TaNbN2 (P-6m2), (11-20) surface, 7.3 Å film / PBEsol / density of states within about 0.2 eV of the Fermi energy 0.530 states/eV per atom